HfZrO4 (P-1), interstitial Ta, an ordered alloy | r2SCAN with HSE06 band edges (remark: a lower state may be missing; an unsure finite-size correction; such peaks were too low in GaN) | vertical emission energy for radiative hole capture by the +3 state: 2.21 eV